Within r²SCAN, the orthorhombic F₇Na₂NiV (013) surface in #74 (remark: may be polar) is found to have a surface energy γ of 0.66 J m-2. the tetragonal Ir₃Ru (213) surface in #139 was studied in r²SCAN, where its surface energy γ equals 3.02 J m-2.